Computed values

Formula	Symmetry	Functional	Formation energy referenced to the Fd-3m phases of Ge<sub>3</sub>N<sub>4</sub> and Si<sub>3</sub>N<sub>4</sub> [meV per atom]
Si5GeN8	R-3m	PET-MAD-S 1.6 (machine-learned potential)	28.13